fcc scandium(II) hydride | r2SCAN meta-GGA | electrical resistivity of a square nanowire 8 nm wide at 300 K (r2SCAN): 24.0 μΩ·cm
Sr6PbFe4O10Br4Cl2 (P-4m2) | r²SCANh | theoretical Eg^SOC: 2.38 eV | density: 4.83 g/cm3 | decomposition energy (negative if stable): 48 meV/atom
CuInSeS (Pmm2) | r2SCAN meta-GGA | volume per atom: 22.8 Å³ per atom
MgCuSn (F-43m) | r²SCAN, from the optical spectrum | intraband plasma energy ħω_p: 7.16 eV
AgAlGeSe4 (I-4) | r2SCAN meta-GGA | total magnetic moment per atom: 0.00 μ_B/atom
W-Tc compound WTc3 (P42/mmc), (110) facet | r2SCAN meta-GGA | work function Φ: 4.22 eV
K2AlOHF5 (P2) | the Bethe-Salpeter equation for an X-ray absorption spectrum (on r²SCAN's bands) | σ_abs at the first O K-edge XAS peak (BSE): 6.10 Mb
Y4C3 (yttrium carbide) (I-43d) | r2SCAN meta-GGA | volume per atom: 17.4 Å³ per atom
Ta2V4O9 (tantalum vanadium oxide) (P-3c1), u: 3.9, double counting: following, bands: r2scan, kelvin: 600, wavelength: 633 | r²SCAN+DMFT at 600 K with U = 3.9 eV and no U on the anions, paramagnetic, at long wavelengths | long-wavelength refractive index from DMFT: 2.46
Cs(OF2)(PF6) (P-1) | r²SCAN+rVV10 | enthalpy of formation: -2.24 eV per atom
K3TaSeS3 (R3m) | r2SCAN meta-GGA | optical permittivity ε_opt: 3.80
PbCuScS3 (lead copper scandium sulfide) (Cmcm) | HSE06 hybrid DFT | theoretical minimum direct band gap: 2.36 eV
N-melilite (Y2Si3O3N4) | TASK | TASK-calculated energy separation between the lowest direct gap and the fundamental gap: 0.63 eV
Ta-W compound Ta9W (P4/m) | r2SCAN meta-GGA | enthalpy of formation: -0.02 eV per atom
nickel(II) dichromate (P63/m) | r²SCAN+U | B0: 28 GPa
Be3PdTe4 (P-4m2), temperature: 300 | Boltzmann equation in PET-MAD, on a structure that the potential relaxed and DFT didn't | wave-like tunneling fraction of κL at 300 K from the Boltzmann transport equation with a machine learning potential: 0.56 % | Γ_4ph/Γ_total of heat-carrying modes (300 K, BTE, ML potential): 8.3 % | Λ at κ_cum/κL = 0.5 (MLP-based phonon BTE, 300 K): 67.5 nm | lattice thermal conductivity κa at 300 K (Boltzmann transport, ML potential): 22.15 W/(m·K) | κph,b (300 K, MLIP + BTE): 22.15 W/(m·K) | lattice contribution to the c-axis thermal conductivity at 300 K from Boltzmann transport theory with a machine learning potential (MLP): 5.71 W/(m·K)